Computed values

1. ordered Sn0.4Ge0.6 [C2/m], B(Ge) center (site 2 of 3), on 1 of 18 sublattice sites: HSE06 electronic DOS in a window of about ±0.4 eV centered on the Fermi energy 0.107 states/eV per atom
2. Ti2TaSi2 [P4/mbm]: r²SCAN electronic DOS in a window of about ±0.2 eV centered on the Fermi energy 0.407 states/eV per atom
3. BeAs2(001) surface [P21/c], film thickness 11.0 Å: r²SCAN surface energy σ 0.9 J m-2
4. TiMoGe [Pnma]: LDA electronic DOS in a window of about ±0.4 eV centered on the Fermi energy 0.564 states/eV per atom
5. Y2PtCu4Ga3 [P-4m2]: HISS electronic DOS in a window of about ±0.4 eV centered on the Fermi energy 0.409 states/eV per atom
6. SnPbSb2O4Cl2 [Amm2]: HSE06 (remark: doubtful: it includes the strain energy of another functional's geometry) energy relative to the composition-weighted average of PbSbO2Cl and SnSbO2Cl in their Cmcm forms -2.454 meV/atom
7. CaCoPdGe2(100) surface [I-4m2], film thickness 4.1 Å: r²SCAN (remark: doubtful) electron work function 4.1 eV
8. Pt5Pd3 [R-3m], neutral Pt vacancy (site 1 of 3), 32-atom cell, Pd-rich: SCAN (remark: doubtful: it includes the strain energy of another functional's geometry) formation energy 1.3 eV
9. Ca2Pd4CuAs3 [P-4m2], V(Pd)^{0} center (site 1 of 3), periodic cell with 30 atoms: r²SCAN electronic DOS in a window of about ±0.4 eV centered on the Fermi energy 0.472 states/eV per atom
10. Cu2ZnGeTe4 [I-4], Rh(Cu) center (site 2 of 2), on 1 of 8 sublattice sites: r2SCAN+SOC (remark: doubtful: it includes the strain energy of another functional's geometry) ΔE_sub 0.8 eV
11. Ca2LaCu4Si4 [Immm]: r2SCAN+SOC electronic DOS in a window of about ±0.4 eV centered on the Fermi energy 0.413 states/eV per atom
12. ordered Tl2S0.5Se0.5(010) surface [C2/m], film thickness 6.5 Å: PBEsol IP 4.1 eV
13. La4Pt3Zn [Pmm2], V(Pt)^{0} center (site 3 of 3), 32-site supercell, all Δμ = 0 relative to the elemental phases: optB88-vdW (remark: doubtful: it includes the strain energy of another functional's geometry) formation energy 3.1 eV
14. TaIr [Pmma], vanadium-on-Ir substitution (site 2 of 2), V doping level: 16.7%: BEEF-vdW electronic DOS in a window of about ±0.4 eV centered on the Fermi energy 0.733 states/eV per atom
15. ordered In0.25Al0.75N [Pm], O(N) center (site 2 of 8), on 1 of 16 sublattice sites: r²SCAN total spin magnetic moment of the cell 0.926 Bohr magnetons, largest single-site spin moment (m_max) 0.110 Bohr magnetons
16. HfTi7N4 [Imm2], (010) surface, 6.9 Å film: r²SCAN electron work function 3.6 eV
17. TiFe4Au [F-43m], W(Ti) center, on 1 of 4 sublattice sites: LAK (remark: doubtful) electronic DOS in a window of about ±0.4 eV centered on the Fermi energy 0.649 states/eV per atom, spin polarisation of the electronic states near the Fermi level -34.77 %, total spin magnetic moment of the cell 36.33 Bohr magnetons, largest single-site spin moment (m_max) 2.781 Bohr magnetons
18. La3Y12Sc [P4/mmm], Sc(La)^{0} center (site 2 of 2), periodic cell with 32 atoms: r²SCAN average outward relaxation of the first-neighbor shell around the defect -0.064 Å, maximum displacement of a host atom from its unrelaxed position 0.116 Å
19. Nb4WGe3(100) surface [I4/mcm], film thickness 10.0 Å: PBEsol calculated band gap 0.0 eV
20. CdTa2O6 [C2/m]: r²SCAN compression modulus 121 GPa
21. cubic WSnO4, Ga(Sn) center, on 1 of 4 sublattice sites: rSCAN (remark: doubtful: it includes the strain energy of another functional's geometry) ΔE_sub 1.0 eV
22. ZnInNO [Pmc21], Cd(In) center, on 1 of 8 sublattice sites: r2SCAN+rVV10 (remark: doubtful: the moment doesn't fit the electron count, so bands are partly filled on this k-mesh) total spin magnetic moment of the cell 0.754 Bohr magnetons, largest single-site spin moment (m_max) 0.168 Bohr magnetons
23. Pd5Ag3(110) surface [Fmmm], film thickness 11.4 Å: PBEsol electron work function 5.1 eV
24. B2 PdCu: r²SCAN lattice parameter a 2.983 Å [measured: a = 2.99 Å (CsCl type)]
25. hexagonal MnCoGe [P63/mmc], Au substituting for Co, 1 in 12: PET-OMat-S (machine-learned potential) ΔE_sub 1.3 eV
26. Y2ScZn [P4mm], Ca(Y) center (next to 1 Sc, 8 Y and 4 Zn), on 1 of 16 sublattice sites: PBEsol electronic DOS in a window of about ±0.4 eV centered on the Fermi energy 1.244 states/eV per atom
27. VSn(10-10) surface [P6/mmm], film thickness 12.5 Å: PBEsol+DMFT long-time d-shell moment in the paramagnet (maximum over sites) 0.665 Bohr magnetons, largest instantaneous d-electron local moment 2.100 Bohr magnetons, quasiparticle mass renormalization 1.581
28. Na2Pb2S3 [C2/m]: PBEsol relative permittivity εr (electronic contribution, averaged over directions) 6.754, mean long-wavelength refractive index 2.599
29. TiNb2Mo4Al [R-3m], (10-10) surface, 3.9 Å film: r²SCAN mean nearest-neighbour distance 2.480 Å, geometric slab thickness excluding atomic radii 3.156 Å, smallest interatomic separation 2.283 Å
30. Fe2P-type Pt2Ge: HISS+SOC electronic DOS in a window of about ±0.4 eV centered on the Fermi energy 0.164 states/eV per atom
31. TaRu3Co2Al4(010) surface [Amm2], film thickness 6.3 Å: HSE06 calculated band gap 0.0 eV
32. La2ScPt4Ga3 [P-4m2], Ga(Pt)^{0} center (site 2 of 3), 30-site supercell, all Δμ = 0 relative to the elemental phases: PBEsol formation energy 0.9 eV